compound & case & functional & remark & log10 of the reaction probability per collision from the gas (300 °C, if the layer doesn't block it) \\
\hline
CH$_{3}$CH$_{2}$I* → CH$_{2}$CH$_{2}$I* + H* on Ru(0001) at a MeCp precoverage of 1.9 nm⁻² & 1.59 nm² cell & harmonic transition-state theory on optB88-vdW//rev-vdW-DF2 & the same calculation in rev-vdW-DF2 missed its lab check on clean surfaces' barriers; any barrier to entering the layer is left out; the saddle is mainly another motion than the bond's breaking; further bonds break past the saddle & 0.0 \\
HCOOH* → HCO* + OH* on CH$_{2}$CHCH$_{2}$-precovered Ir(111) (2.9 CH$_{2}$CHCH$_{2}$/nm²) & 1.03 nm² cell & harmonic transition-state theory on rev-vdW-DF2 & this method missed its lab check on clean surfaces' barriers; any barrier to entering the layer is left out & -2.2 \\
the reaction (CH3)3CNH2* → CH3C(CH2)(CH3)NH2* + H* on Mo(110) precovered with 10.7 F per nm² & 1.12 nm² cell & harmonic transition-state theory on r²SCAN+rVV10//rev-vdW-DF2 & the same calculation in rev-vdW-DF2 missed its lab check on clean surfaces' barriers; the layer has a lower arrangement that the search missed; the layer rearranges into a higher form than its reference, and a lower one may exist; any barrier to entering the layer is left out; may be too fast, as any rise to the separated fragments isn't counted & 0.0 \\